DFT results

RbCN<sub>5</sub>O<sub>2</sub> (P1), Sr<sub>Rb</sub> center, 1/4 substitution by r²SCAN+D3(BJ)-ATM → net spin magnetic moment per cell 1 μB, maximum spin magnetic moment on a single atom 0.196 μB